crystal & symmetry & case & experimental value & theory & remark & result \\
\hline
Li2B2S5 & Cmcm & Si substituting for B, 1 in 8 & - & DFT (PBEsol) & - & net spin moment of the cell 1 μB; largest spin moment on one atom 0.246 μB \\
ZrTa2C3 & C2/c & neutral Ta vacancy (site 1 of 2), 36-atom cell, from the pure elements & - & PET-MAD-S 1.6 (machine-learned potential) & - & formation energy 5.33 eV \\
Sc₆Sn₂O(0001) surface & P3̄m1 & 20.4 Å slab & - & r2SCAN+D3(BJ)-ATM & - & density of states within about 0.2 eV of the Fermi level 1.172 states/eV per atom \\
YbAu₂ & I4/mmm & - & a = 3.627, c = 8.889 Å (CaC2 type) & DFT (r2SCAN) & - & lattice constant a 3.713 Å; density 15.07 g/cm³ \\
WMo5N6 & R32 & neutral Mo vacancy (site 1 of 3), 48-atom cell, from the pure elements & - & DFT-LDA & doubtful: it includes the strain energy of another functional's geometry & formation energy -0.21 eV \\
MoPt2 & Immm & (001) surface, 16.5 Å film & - & DFT (r2SCAN) & - & work function 5.48 eV \\
Ge3Si2C & P3m1 & (11-20) surface, 7.3 Å film & - & DFT (r2SCAN) & - & ionization potential 4.74 eV \\
Pd₈AuIn₂(001) surface & C2/m & 18.1 Å slab & - & r2SCAN-L & - & work function 4.42 eV \\